{"formula": "monoclinic HfO₂", "sg": "#14", "case": "Si-Cu pair (Si_Hf–Cuᵢ), charge +2, spin 1/2, about C1 symmetry, nucleus: Hf with 7 O at 2.08 to 2.21 Å and 1 Cu at 2.74 Å, 2.74 Å from the atom with the most spin", "xc": "HSE06 hybrid DFT", "∫(ρ↑ − ρ↓) dV over the atom's Voronoi cell [electrons]": -0.004, "integrated d spin density inside the atomic PAW sphere [electrons]": -0.004}
{"formula": "4H-SiC", "sg": "#186", "case": "P-Ti pair (P_C–Ti_Si), 4H polytype, charge 0, spin 1/2, on the quasi-cubic site of C and the quasi-cubic site of Si, about Cs symmetry, nucleus: Si with 3 C at 1.86 to 1.87 Å and 1 P at 2.15 Å, 3.76 Å from the atom with the most spin, mean of 2 alike", "xc": "DD-PBE0 on HSE06 geometries", "remark": "not fully relaxed", "∫(ρ↑ − ρ↓) dV over the atom's Voronoi cell [electrons]": 0.013}